First-principles data

BaLaAsO [Pmc21, no. 26] | r2SCAN+rVV10 | heat of formation -2.31 eV/atom
CsSrVO4 [P21/m, no. 11] | DFT-r2SCAN | ⟨q_Bader⟩(Cs) 0.88 e | ⟨q_Bader⟩(Sr) 1.64 e | ⟨q_Bader⟩(V) 2.19 e | ⟨q_Bader⟩(O) -1.18 e
Ca3Pd12Bi [P4/mmm, no. 123] | DFT-r2SCAN | bandgap calculated with spin–orbit coupling (SOC) 0.00 eV
RbCr3Se3 [P63/m, no. 176] | DFT-r2SCAN | Rb 4p orbital occupancy per atom 6.0 | centroid of the occupied Rb 4p PDOS (E_VBM = 0) -11.46 eV | Cr 3d orbital occupancy per atom 4.9 | centroid of the occupied Cr 3d PDOS (E_VBM = 0) -1.63 eV | Se 4p orbital occupancy per atom 4.8 | centroid of the occupied Se 4p PDOS (E_VBM = 0) -3.15 eV
K4SnS4 [P42/nmc] | r2SCAN+rVV10 | electric field gradient (EFG) Vzz at sulfur nuclei 14.2 ×10²¹ V/m² | S quadrupolar asymmetry parameter ηQ 0.15 | unsigned quadrupole coupling constant (QCC) of S 23.9 MHz | highest pure quadrupole resonance frequency of sulfur 12.0 MHz
CsCr(CO3)2 [R-3, no. 148] | DFT-HSE06 | largest absolute integrated magnetization in any Cr atomic sphere 2.48 μB
Pd2Cu2Zn3 [C2/m] | DFT-r2SCAN | average imaginary part of the interband relative permittivity (800–2500 nm) 16
NbV2W3 [C2/m, no. 12] | DFT-r2SCAN | heat of formation -0.03 eV/atom
IrSbSe4 [C2/m, no. 12] | r2SCAN+rVV10 | effective mass of electrons 0.68 mₑ
SrRhSn3 [I4mm, no. 107] | DFT-r2SCAN | average volume of strontium atoms by Bader partitioning 20.4 Å^3 | average volume of rhodium atoms by Bader partitioning 24.6 Å^3 | average volume of tin atoms by Bader partitioning 27.8 Å^3
Er4Os7Ge6 [Im-3m, no. 229] | DFT-r2SCAN | bulk modulus B 188 GPa
BaRhZn [P-6m2, no. 187] | DFT-r2SCAN | ρλ product along the least favorable axis 53.1 ×10⁻¹⁶ Ω m²
Ca3LaCo8P8 [P4/mmm, no. 123] | DFT-r2SCAN | D(EF) 0.50 per eV per atom
Fe2PdBr8 [C2/m, no. 12] | r2SCAN+U+rVV10 shifted to the HSE06 gap | calculated absorption onset energy minus bandgap 0.09 eV | photon energy hν at the 10 per micron onset of direct absorption 3.02 eV | direct absorption coefficient at 589 nm 0.00 per μm | photovoltaic efficiency limit of a 0.5 μm film from direct optical transitions 11.3 %
C4H14N3O12S2Tb [P-1, no. 2] | r2SCAN+rVV10 shifted to the HSE06 gap (remark: 4f levels left out) | photon energy hν at the 1 per micron onset of direct absorption 4.77 eV | calculated absorption onset energy minus bandgap 0.12 eV | photon energy hν at the 10 per micron onset of direct absorption 6.45 eV | direct absorption coefficient at 589 nm 0.00 per μm | photovoltaic efficiency limit of a 0.5 μm film from direct optical transitions 0.0 %
CaHg(CO3)2 [R-3, no. 148] | DFT-HSE06 | calculated Eg^dir 4.62 eV | bandgap calculated with spin–orbit coupling (SOC) 3.76 eV | calculated direct band gap with SOC 4.59 eV